DFT results

1. Si(111), with one H on each top Si atom, etch step (*Si)GeCl3 → *SiCl + GeCl2(g) (GeCl2 leaving), 1.15 nm² cell: r²SCAN+rVV10 out-of-plane dipole change per cell at the transition state (relative to the surface before reaction, positive outwards) -0.12 e Å, Hirshfeld charge on the reacting Si atom at the transition state 0.08 e, Hirshfeld charge on the reacting Ge atom at the transition state 0.26 e, Hirshfeld charge on the reacting Cl atom at the transition state -0.08 e, Δμ<sub>⊥</sub> per cell (outward positive, post-step minus pre-step surface, any gas product gone) 0.29 e Å
2. fluorinated α-Al2O3(0001), with 15.3 bridging F per nm², etch step *AlF3 + HF(g) → *AlF3-F + H (on 1 O) (HF splitting its H-F bond), simulation cell of 1.37 nm²: r²SCAN+rVV10 (remark: a surface atom is also pulled from its site; the reacting atom has left the lattice) shift in the cell's outward dipole moment in the adsorbed-product state, referenced to the surface before the step 0.10 e Å